Task: estimate the a search for hops corrected in HSE06 (with a learned potential, which alone relaxed some or all structures) result for NaSi2N3 [Cmc21].
Answer: migration barrier for interstitial Cu along the easiest path, by HSE06 0.83 eV

Task: estimate the HSE06 (on a learned potential's structures, which DFT didn't relax again where its forces were small, with any size correction from that potential's own relaxations, and in HSE06's lattice) result for CrSnSbO6 [P42nm].
Answer: migration barrier for interstitial Cu along the easiest path, by HSE06 0.65 eV

Task: estimate the a search for hops corrected in HSE06 (with a learned potential, which alone relaxed some or all structures) result for Th2TiO6 [P212121].
Answer: migration barrier for interstitial Cu along the easiest path, by HSE06 1.575 eV

Q: What does HSE06 (on a learned potential's structures, which DFT didn't relax again where its forces were small, with any size correction from that potential's own relaxations, and in HSE06's lattice) give for LiTaTeO6 [R3] (remark: here with no correction for the supercell's size)?
A: The migration barrier for interstitial Cu along the easiest path, by HSE06 is 1.731 eV.

Q: What does a search for hops corrected in HSE06 (with a learned potential, which alone relaxed some or all structures) give for clinopyroxene MgGeO3 [C2/c] (ion: Cu, by: interstitial, directions: 1)?
A: The migration barrier for interstitial Cu along the easiest path, by HSE06 is 1.23 eV.

Task: estimate the HSE06 (on a learned potential's structures, which DFT didn't relax again where its forces were small, with any size correction from that potential's own relaxations, and in HSE06's lattice) result for Mn2O(BO3) [P21/c].
Answer: migration barrier for interstitial Cu along the easiest path, by HSE06 0.315 eV

Task: estimate the HSE06 (on a learned potential's structures, which DFT didn't relax again where its forces were small, with any size correction from that potential's own relaxations, and in HSE06's lattice) result for åkermanite-type Ba2CoGe2O7.
Answer: migration barrier for interstitial Cu along the easiest path, by HSE06 0.748 eV

Q: What does a search for hops corrected in HSE06 (with a learned potential, which alone relaxed some or all structures) give for Ba2PbO3 [P21/c] (ion: Cu, by: interstitial, directions: 1) (remark: here with no correction for the supercell's size)?
A: The migration barrier for interstitial Cu along the easiest path, by HSE06 is 0.974 eV.

Task: estimate the HSE06 (on a learned potential's structures, which DFT didn't relax again where its forces were small, with any size correction from that potential's own relaxations, and in HSE06's lattice) result for MgNiO2 [P4/mmm].
Answer: migration barrier for interstitial Cu along the easiest path, by HSE06 0.365 eV

Q: What does a search for hops corrected in HSE06 (with a learned potential, which alone relaxed some or all structures) give for SrAlSiN3 [P21]?
A: The migration barrier for interstitial Cu along the easiest path, by HSE06 is 1.481 eV.

Task: estimate the HSE06 (on a learned potential's structures, which DFT didn't relax again where its forces were small, with any size correction from that potential's own relaxations, and in HSE06's lattice) result for ZrSi2O6 [C2/c].
Answer: migration barrier for interstitial Cu along the easiest path, by HSE06 0.4 eV

Q: What does a search for hops corrected in HSE06 (with a learned potential, which alone relaxed some or all structures) give for CaTi5O11 [Pnma] (ion: Cu, by: interstitial, directions: 1) (remark: here with no correction for the supercell's size)?
A: The migration barrier for interstitial Cu along the easiest path, by HSE06 is 0.74 eV.